HSEsol run on MnCoPtAu [Pmmm, orthorhombic] (remark: not the ground state) finished: calculated band gap Eg = 0.0 eV
hybrid DFT (HSE06) run on Nb5Pd [Cmmm, orthorhombic], biaxially strained by +2% in the (010) plane (remark: without LO-TO splitting) finished: highest Γ-point phonon frequency = 226 cm^-1
DFT-LDA run on K2NaRhF6 [Fm-3m] (remark: doubtful) finished: hole conductivity effective mass (directional harmonic mean) = 5.295 m_e
DFT (PBEsol) run on Hf2GeTiO8 [Cmm2, orthorhombic] finished: formation energy = -2.9 eV/atom